Simulation summary

Formula	System	Method	Remark	Relative energy of the initial state (zero: separated neutral site and H2 gas molecule) [eV]	Apparent reaction barrier measured from the isolated neutral site and gaseous H2 [eV]	Final-state energy relative to the isolated neutral site and gas-phase H2 [eV]
a regular Si-O bond near the interface of HfO2 on Si(001)	0.4 Å into the Si from interface 1, the upper (001) face of Si against HfO2, total charge 0, reaction: Si-O + H2 → Si-H + H-O	HSE06	one path at one site in one model; not checked against measurements	0.46	2.59	2.42